Simulation summary

When Zn2Mg2Si4P3N5 (P1, no. 1) is calculated with DFT (r2SCAN) (remark: doubtful: it includes the strain energy of another functional's geometry), the formation energy referenced to the P21 phases of MgZnSi2N4 and MgZnSi2P4 is 100.1 meV per atom.